Calculated properties

PET-OMAD-S (machine-learned potential) predicts that Mo3Nb2W4 (No. 164) has a lowest optical phonon at the zone centre (negative if imaginary) of 102.8 cm⁻¹.
PET-OMat-S (machine-learned potential) predicts that IrMgNiSc (No. 216) has a lowest optical phonon at the zone centre (negative if imaginary) of 136.8 cm⁻¹.
DFT (PBEsol) predicts that RuSc2Zn2 (No. 139) has a lowest optical phonon at the zone centre (negative if imaginary) of 111.6 cm⁻¹.
PET-OMat-S (machine-learned potential) gives PdZn2Zr3 (No. 123) a lowest optical phonon at the zone centre (negative if imaginary) of 78.07 cm⁻¹.
DFT (PBEsol) predicts that Co8Cu (No. 139) has a lowest optical phonon at the zone centre (negative if imaginary) of 167.5 cm⁻¹.
rVV10 gives ordered Ga0.5Al0.5Se0.5S0.5 (No. 164) a lowest optical phonon at the zone centre (negative if imaginary) of 20.79 cm⁻¹.
PET-OMAD-S (machine-learned potential) gives ordered Mg0.5Cd0.25Zn0.25Se (No. 156) a lowest optical phonon at the zone centre (negative if imaginary) of 30.87 cm⁻¹.
MACE-MPA-0 (machine-learned potential) gives CaMg3Sr2 (No. 123) a lowest optical phonon at the zone centre (negative if imaginary) of 62.88 cm⁻¹.
SevenNet-l3i5 (machine-learned potential) predicts that In2Mg (No. 15) (remark: doubtful) has a lowest optical phonon at the zone centre (negative if imaginary) of 20.27 cm⁻¹.
DFT (PBEsol) predicts that IrO6Sc2 (No. 136) has a lowest optical phonon at the zone centre (negative if imaginary) of 95.20 cm⁻¹.
PET-OMAD-S (machine-learned potential) predicts that ordered Hg0.25Zn0.75Se (No. 156) has a lowest optical phonon at the zone centre (negative if imaginary) of 24.99 cm⁻¹.
PET-MAD-S 1.6 (machine-learned potential) gives CdHg2S2Se (No. 36) a lowest optical phonon at the zone centre (negative if imaginary) of 23.30 cm⁻¹.
DFT (PBEsol) gives C2Hf2N3Nb3 (No. 12) a lowest optical phonon at the zone centre (negative if imaginary) of 77.78 cm⁻¹.
DFT (PBEsol) gives BaIrO6Pt (No. 149) (remark: doubtful) a lowest optical phonon at the zone centre (negative if imaginary) of 85.51 cm⁻¹.
PET-OMAD-S (machine-learned potential) predicts that CNbV2 (No. 63) has a lowest optical phonon at the zone centre (negative if imaginary) of 168.8 cm⁻¹.
DFT (PBEsol) gives NbPd2Pt4 (No. 12) a lowest optical phonon at the zone centre (negative if imaginary) of 97.88 cm⁻¹.
DFT (PBEsol) gives CoSb2O6 (P-31m) (remark: not the ground state) a lowest optical phonon at the zone centre (negative if imaginary) of 104.7 cm⁻¹.
MACE-MPA-0 (machine-learned potential) predicts that BaPt2Sb2 (No. 12) has a lowest optical phonon at the zone centre (negative if imaginary) of -42.57 cm⁻¹.
DFT (PBEsol) predicts that GaMgRu (No. 38) has a lowest optical phonon at the zone centre (negative if imaginary) of 82.58 cm⁻¹.
DFT (PBEsol) gives Nb4SiBi2 (I4/mcm) a lowest optical phonon at the zone centre (negative if imaginary) of 59.15 cm⁻¹.
PET-OMat-S (machine-learned potential) predicts that CaHfIr (No. 129) has a lowest optical phonon at the zone centre (negative if imaginary) of 81.46 cm⁻¹.
DFT (PBEsol) predicts that Au3Mg2Y3Zn (No. 38) has a lowest optical phonon at the zone centre (negative if imaginary) of 65.43 cm⁻¹.
PET-OMat-S (machine-learned potential) predicts that Pt5NiGe3 (Amm2) has a lowest optical phonon at the zone centre (negative if imaginary) of 52.22 cm⁻¹.
DFT (PBEsol) gives AlCaMgPt2 (No. 119) a lowest optical phonon at the zone centre (negative if imaginary) of 94.29 cm⁻¹.
SG4 gives Ba2PdPt (No. 11) a lowest optical phonon at the zone centre (negative if imaginary) of 43.12 cm⁻¹.
DFT (PBEsol) predicts that CaN2Ta (No. 166) has a lowest optical phonon at the zone centre (negative if imaginary) of 166.0 cm⁻¹.
DFT (PBEsol) predicts that AgRuScZr (No. 99) has a lowest optical phonon at the zone centre (negative if imaginary) of 99.66 cm⁻¹.
PET-OMAD-S (machine-learned potential) predicts that ordered W0.5Mo0.5GeSi (No. 123) has a lowest optical phonon at the zone centre (negative if imaginary) of 129.1 cm⁻¹.
PET-OMat-S (machine-learned potential) predicts that SbScTe3 (No. 62) has a lowest optical phonon at the zone centre (negative if imaginary) of 21.00 cm⁻¹.
SevenNet-l3i5 (machine-learned potential) gives BiGa2Ge (No. 122) a lowest optical phonon at the zone centre (negative if imaginary) of 46.11 cm⁻¹.
DFT (PBEsol) predicts that MgNiSi (No. 62) has a lowest optical phonon at the zone centre (negative if imaginary) of 114.5 cm⁻¹.
MACE-MPA-0 (machine-learned potential) gives PtAg3 (R-3m) a lowest optical phonon at the zone centre (negative if imaginary) of 43.09 cm⁻¹.